At the WC level, Sr6Zn5Al (space group Cmmm) shows a density of states within about 0.4 eV of the Fermi level of 0.688 states/eV per atom.
At the HISS level, GaAl₄PAs₄ (010) (space group Cm) (8.0 Å film) shows an electron affinity of 3.97 eV.
At the r2SCAN level, Bi substituting for S (site 2 of 3) in Hg2Zn4S3Se3 (space group P1) (1 in 6) shows a substitution energy of 2.63 eV.
At the HSE06 level, a neutral O vacancy (V_O) (site 1 of 3) in BaRuCoO₅ (space group C2/c) (32-atom cell, from the pure elements) (remark: doubtful: it includes the strain energy of another functional's geometry) shows a formation energy of 1.88 eV.
At the LDA level, SrRuP₂O₈ (space group C2/m) shows a largest spin moment on one atom of 1.349 μB.
At the r2SCAN level, Sr₂CaCr₃Ni₃P₆ (space group F222) shows a formation energy of -0.80 eV/atom.
According to PBEsol, a neutral Sc vacancy (V_Sc) (3-fold site) in Sc₃Si (space group Pnma) (32-atom cell) has a density of states within about 0.4 eV of the Fermi level of 1.291 states/eV per atom.
At the TM level, NpFe₂Ge₂ (space group I4/mmm) shows a magnetic moment of 0.59 μB/atom.
At the HSE06 level, HgIn₄As₄Se (11-20) (space group R3m) (6.5 Å film) shows a calculated smallest direct gap of 1.455 eV.
At the PBEsol level, a neutral native Al interstitial (Alᵢ) in Al₄NAs₃ (space group C2) (48-atom cell) shows a largest shift of a host atom of 1.879 Å.
At the HSE06 level, Ge₃Si₂ (001) (space group I4₁/amd) (20.9 Å film, hydrogen-capped) shows an ionization potential of 4.84 eV.
At the r2SCAN+rVV10 level, BaBiO₃ (space group P-1) shows a calculated band gap of 0.25 eV.
At the PBEsol level, W₄Mo₂C₃ (010) (space group Cm) (18.0 Å film) shows a surface energy of 3.49 J/m2.
At the PBEsol level, Y on the Ta site (Y_Ta) in MAX-phase Ta₂GaC (1 in 16) shows a substitution energy of 0.42 eV.
According to PBEsol, Mg₃La₃Pd₂In (10-10) (space group P-62m) (6.5 Å film) has a surface energy of 1.05 J/m2.
According to r2SCAN+SOC, a neutral native La interstitial (Laᵢ) in LaRu₂GeP (space group I4mm) (25-atom cell) has a density of states within about 0.4 eV of the Fermi level of 0.377 states/eV per atom.
According to TM, Sc₄C₂SbTe (11-20) (space group P-6m2) (5.2 Å film) (remark: doubtful: it includes the strain energy of another functional's geometry) has a surface energy of 1.61 J/m2.
According to r2SCAN, a neutral O interstitial in Sr2ScTiO6 (space group C2/m) (30-atom cell) has a largest shift of a host atom of 0.387 Å.
According to PBEsol, neutral Sb on the Al site (Sb_Al) (next to 1 As and 3 P) in Al₄PAsSb₂ (space group R3m) (32-atom cell, from the pure elements) has a formation energy of 1.89 eV.
According to r2SCAN+rVV10, F on the Cl site (F_Cl) in La₃Ga₄Cl (space group I4/mcm) (1 in 4) has a density of states within about 0.4 eV of the Fermi level of 0.344 states/eV per atom.
According to HSE06, neutral interstitial O (Oᵢ) in Ga₇AlAs₂Sb₆ (space group Cm) (32-atom cell) has a calculated widest gap near the Fermi level of 0.895 eV and a calculated gap between filled and empty levels of 0.895 eV.
At the r2SCAN level, Sc₄TaNb₃O₁₆ (space group C2) (remark: doubtful) shows a hole mass (harmonic mean over directions) of 2.793 m_e.
According to LDA, YTa₇Se₄ (space group Amm2) (middle pair) has a density of states within about 0.4 eV of the Fermi level of 0.620 states/eV per atom.
According to r2SCAN+rVV10, Sb on the Mo site (Sb_Mo) in MoVSe₂Te₂ (space group P3m1) (1 in 4) has a lattice constant a of 3.543 Å, a lattice constant c of 13.33 Å, a mean distance from the doped site to its 6 nearest neighbours of 2.835 Å and a change in volume per atom of 4.313 %.